First-principles data

Crystal  Space group  Case  Theory  Remark  Result  experiment
LaYAl2O6  R32  neutral O vacancy (5-fold site), 40-atom cell, from the pure elements  DFT-PBE  -  defect formation energy 6.25 eV  -
CdSn2O3  C2/m  F substituting for O (next to 1 Cd and 3 Sn), 1 in 18  PBE+D3(BJ)  -  substitution energy -0.14 eV  -
PdRuSi$_4$  R$\bar{3}$m  neutral Si vacancy defect (VSi) (4-fold site), 24-atom host supercell, chemical potentials taken from the elemental phases  DFT-PBE  -  defect formation energy 0.98 eV  -
3C-SiC  F-43m  -  HSE06@PBE  -  computed smallest direct gap 5.766 eV  smallest direct gap = 5.8 eV (3C, X5v-X1c critical point transition, assigned with band calculation, reflectivity)
(11$\bar{2}$0)-oriented δ′-NbN surface  P6$_3$/mmc  6.0 Å thick film  vdW-DF-cx  -  work function 3.65 eV  NbN (phase not stated): work function = 3.92 eV
(100)-oriented GaTlSe$_2$ surface  I4/mcm  11.7 Å thick film  DFT (LDA)  -  surface energy 0.28 J/m²  -
La$_4$Se$_3$O$_4$  Amm2  neutral La vacancy defect (VLa) (site 2 of 3), 33-atom host supercell, chemical potentials taken from the elemental phases  DFT (LDA)  doubtful: it includes the strain energy of another functional's geometry  defect formation energy 10.28 eV  -
Ga$_3$InO$_6$  R3  Sc at the In position (ScIn), substitution level 1/4  DFT-PBEsol  -  substitution energy -4.86 eV  -
L10 MnGa  P4/mmm  (110) surface, 7.7 Å film  DFT-PBE  doubtful  spin polarisation near the Fermi level -8.69 %  -
ceria (CeO2)  Fm-3m  -  DFT-HSE06  -  computed widest gap near the Fermi level 3.602 eV; computed gap between filled and empty levels 3.602 eV  band gap = 3.2 eV (cubic)
BiK$_6$SbS$_8$  Cm  -  PBE0  -  computed band gap 2.99 eV  -
CoV$_3$  Pm$\bar{3}$n  Mn at the Co position ($\mathrm{Mn_{Co}}$), substitution level 1/8  DFT-PBEsol  -  lattice constant a 4.590 Å; mean distance from the doped site to its 12 nearest neighbours 2.558 Å; change in volume per atom 0.231 %  -
Bi$_3$SbTe$_6$  R3m  Sn at the Bi position (SnBi) (site 3 of 3), dopant: Sn, 11.1%  PBE+D3(BJ)  -  computed gap between filled and empty levels 0.000 eV  -
Ca4IBr7  Cm  -  DFT-PBEsol  -  volume 32.9 Å³ per atom  -
GaInB$_6$N$_4$P$_4$  Cm  -  PET-OMAD-S (machine-learned potential)  -  shear modulus (Hill average) 75.78 GPa; Young's modulus (Hill average) 191.7 GPa; highest zone-centre vibration of the computed cell 1299 cm⁻¹  -
MoW$_3$S$_2$Se$_6$  P3m1  I at the S position (IS) (next to 3 Mo), substitution level 1/6  DFT (LDA)  doubtful: it includes the strain energy of another functional's geometry  substitution energy 1.69 eV  -
ScAlO3  R3c  -  DFT-PBEsol  -  lowest optical phonon at the zone centre (negative if imaginary) 236.1 cm⁻¹; mean electronic relative permittivity 4.228; long-wavelength refractive index (mean over directions) 2.056; birefringence (extraordinary less ordinary index) -0.061  -
HfWN2  P-6m2  neutral N vacancy (next to 2 Hf and 3 W), 32-atom cell  DFT-PBE  -  mean outward shift of the defect site's first shell of neighbours 0.041 Å; largest shift of a host atom 0.103 Å  -
MgAl2Se4  Fd-3m  -  DFT-PBEsol  -  density 4.236 g/cm³; mean distance to the nearest neighbour 2.547 Å; lattice constant a 10.73 Å; mean distance from Mg to its 4 nearest neighbours 2.539 Å  -
ZrSiO4  I-4m2  (100) surface, 3.7 Å film  DFT-PBEsol  -  electron affinity 3.58 eV  -
WCu$_2$P$_2$Cl$_2$  Fmm2  2D sheet, 1 layer thick  DFT (LDA)  -  computed band gap 0.80 eV  -
(110)-oriented W surface  -  4.5 Å thick film  DFT-PBEsol  -  surface energy 3.42 J/m²  W (Im-3m): mean surface energy = 2.9 J/m² (crystal-vapor)
(001)-oriented NaCl-type BaS surface  -  9.6 Å thick film  DFT-PBE  -  surface energy 0.31 J/m²  -
Si$_2$Te$_3$S  C2  -  SevenNet-l3i5 (machine-learned potential)  -  energy of formation -0.18 eV per atom  -